Calculated properties

PET-OMat-S (machine-learned potential) run on L10 FeNi (remark: doubtful: the cell and its end members may not have kept one structure) finished: enthalpy of mixing ΔH_mix with respect to pure Fm-3m nickel and Fm-3m iron = -111.3 meV per atom